Computed values

Ni7Al2Ga2 (P-6m2) (-3% biaxial strain in the (0001) plane) was studied in PET-OMat-S (machine-learned potential), where its strain energy equals 26.96 meV atom⁻¹ and its mean biaxial stress (tension positive) equals -12.05 GPa.

Within DFT (PBEsol), Hf2Ti3N5 (R-3m, No. 166) (+2.4% [0001] uniaxial strain) is found to have a cell length a of 3.046 Å, a c lattice constant of 38.27 Å, a D_calc of 9.245 g/cm^3, a mean nearest-neighbour distance of 2.164 Å, a shortest Hf nearest-neighbour distance of 2.214 Å and a longest Hf bond length in the first coordination shell of 2.229 Å.